DFT results

In the lab, GeO2 (P3121) shows a band gap of 6.6 eV (hexagonal, quartz type). We ran revPBE on alpha-quartz GeO2 (P3121) and found that its calculated E_gap is 3.39 eV.
When Hg2SeTe (P4/mmm) is calculated with AM05, the calculated E_gap is 0.00 eV.
We ran rSCAN on Cs3TaNb2O9 (P4mm) and found that its calculated E_gap is 2.04 eV.
We ran PBE0@PBE on potassium hexabromoselenate (Fm-3m) and found that its calculated E_gap is 3.11 eV.
Measurements on Ga0.75Al0.25As (alloy, F-43m) find a band gap of 1.81 eV (film, 300 K, direct, reflectivity). When Ga3AlAs4 (Pm) ((001) in-plane biaxial strain of +2%) is calculated with DFT (PBEsol), the calculated E_gap is 0.49 eV.
Experimentally, unstrained InAs (cubic, F-43m) has a band gap of 0.36 eV (300 K). We ran HSEsol on zinc-blende indium arsenide (uniaxial [111] strain of +2%, laterally clamped) and found that its calculated E_gap is 0.20 eV.
Measurements on SrTiO3 (Pm-3m) find a band gap of 3.2 eV (298 K). When tausonite (strontium titanate) is calculated with DFT (PBE), the calculated E_gap is 1.84 eV.
We ran DFT (PBE) on Rh2Co3Al5 (P-6m2) and found that its calculated E_gap is 0.00 eV.
When BeY2As2Te (P-6m2) is calculated with hybrid DFT (HSE06), the calculated E_gap is 1.40 eV.
When GeSi9 (I-4) ((001) in-plane biaxial strain of -2.4%) is calculated with HSEsol, the calculated E_gap is 0.80 eV.
We ran PBEsol+U on Li8TiO6 (P63cm) and found that its calculated E_gap is 4.28 eV.
When PtPdCo2Si4 (Pm) (uniaxially strained by -3% along [010]) is calculated with DFT (PBEsol), the calculated E_gap is 0.00 eV.
We ran PBE+D3(BJ) on MoReTe4 (P-6m2) (under an applied pressure of 4.5 GPa) and found that its calculated E_gap is 0.00 eV.
Experiment gives MnNi3 (ordered fcc, Pm-3m) a band gap of 0 eV (metallic, no gap). We ran DFT (PBE) on MnNi3 (P4/mmm) (remark: not the ground state) and found that its calculated E_gap is 0.00 eV.
When Si0.5Ge0.5 (alloy, amorphous) is measured, the optical gap is 1.43 eV (film, hydrogenated a-Si,Ge:H, about 50 at.% Ge, magnetron sputtered, Tauc plot). We ran HSEsol on wurtzite SiGe (P63mc) and found that its calculated E_gap is 0.95 eV.
We ran PBE+D3(BJ) on PtSeTe (P3m1) (uniaxially strained by -1% along [1-100]) and found that its calculated E_gap is 0.00 eV.